Relaxed structures from a DFT study of the aqueous cleavage of the Si-N bond of SiCl(OH)2-NHSiH3 (a cluster model of nitride with leftover Cl) by water (helped by NH3); 3 further explicit waters

They can include metastable forms and fragments. Learned potentials proposed many of the starting structures.

The reactants' complex (1 Cl, 17 H, 2 N, 6 O and 2 Si atoms, singlet), relaxed in B3LYP-D4 in a continuum of water:
28
pbc="F F F"
O -0.82 1.726 0.129
Si 0.627 1.646 0.755
O 1.891 1.661 -0.298
Cl 1.032 3.383 1.907
N 0.825 0.265 1.791
Si 2.276 -0.267 2.598
O 1.629 -0.381 -2.103
N -1.131 0.574 -2.279
O -2.243 -1.686 -0.866
O 0.452 -1.919 -0.216
O -2.719 0.151 1.057
H -1.598 1.133 -2.998
H 1.89 0.943 -0.982
H -0.025 0.052 2.321
H 3.354 -0.431 1.594
H 1.99 -1.57 3.247
H 2.755 0.68 3.64
H 2.395 -0.773 -2.547
H 1.277 -1.074 -1.483
H -0.186 0.303 -2.594
H -1.034 1.114 -1.36
H -1.672 -0.285 -2.082
H -2.871 -2.423 -0.892
H -2.547 -1.084 -0.134
H 0.529 -1.243 0.493
H -0.506 -1.928 -0.446
H -3.557 0.635 1.013
H -2.018 0.798 0.736

The products' complex (1 Cl, 17 H, 2 N, 6 O and 2 Si atoms, singlet), relaxed in B3LYP-D4 in a continuum of water:
28
pbc="F F F"
O 1.162 -0.14 -2.146
Si 1.391 0.364 -0.611
O 2.532 1.528 -0.725
Cl 2.305 -1.268 0.418
N -1.087 -1.677 -2.448
Si -1.012 -3.195 -1.596
O 0.14 2.808 1.891
N -0.79 -0.817 2.16
O 0.084 0.742 0.208
O -2.394 0.554 -0.804
O 2.823 3.057 1.493
H 0.369 -0.742 -2.297
H 2.695 2.093 0.076
H -1.265 -1.741 -3.453
H -0.782 -2.89 -0.165
H -2.245 -4.022 -1.708
H 0.122 -3.981 -2.139
H 0.083 2.03 1.264
H -0.105 2.452 2.758
H -1.707 -0.483 2.474
H -0.142 -0.806 2.955
H -0.886 -1.782 1.823
H -1.465 0.676 -0.466
H -0.418 -0.189 1.364
H -2.587 1.361 -1.302
H -1.728 -0.981 -2.045
H 1.861 3.072 1.736
H 3.049 3.977 1.286

An intermediate (1 Cl, 17 H, 2 N, 6 O and 2 Si atoms, singlet), relaxed in B3LYP-D4 in a continuum of water:
28
pbc="F F F"
O -1.34 0.737 1.578
Si 0.09 -0.147 1.614
O 0.656 -0.478 3.144
Cl -1.517 -2.071 2.114
N 0.558 -1.076 0.248
Si 0.209 -2.658 -0.357
O -3.071 -0.301 -0.282
N -1.321 0.491 -2.339
O 0.64 2.193 -1.268
O 3.753 0.735 0.334
O 1.163 1.168 1.228
H -1.196 1.661 1.319
H 1.453 0.027 3.368
H 1.281 -0.607 -0.299
H 1.102 -2.787 -1.547
H 0.554 -3.776 0.552
H -1.175 -2.846 -0.855
H -3.007 -1.255 -0.115
H -2.537 0.087 0.453
H -1.851 0.996 -3.057
H -0.853 -0.306 -2.781
H -1.98 0.147 -1.597
H 0.327 3.104 -1.169
H -0.602 1.132 -1.921
H 2.836 0.891 0.656
H 3.777 1.154 -0.539
H 1.203 1.894 1.867
H 0.85 1.89 -0.351

An intermediate (1 Cl, 17 H, 2 N, 6 O and 2 Si atoms, singlet), relaxed in B3LYP-D4 in a continuum of water:
28
pbc="F F F"
O 0.768 -0.745 0.115
Si 0.4 0.738 0.682
O -0.493 0.902 2.064
Cl 2.416 0.788 2.088
N -1.185 0.819 -0.377
Si -1.053 0.255 -2.093
O 0.996 2.091 -0.077
N 3.047 -2.013 0.213
O -0.96 -2.81 0.663
O -0.325 3.752 -1.884
O -3.083 -1.069 0.673
H 1.704 -1.205 0.193
H 0.038 0.938 2.874
H -1.564 1.774 -0.344
H -2.131 0.928 -2.848
H -1.262 -1.204 -2.08
H 0.271 0.62 -2.626
H -1.913 0.227 0.084
H 1.858 2.391 0.25
H 3.073 -2.824 -0.41
H 3.244 -2.352 1.157
H 3.829 -1.408 -0.048
H -0.717 -3.156 1.535
H -0.3 -2.099 0.477
H 0.177 3.224 -1.226
H -1.091 4.083 -1.392
H -3.353 -0.874 1.583
H -2.391 -1.771 0.753
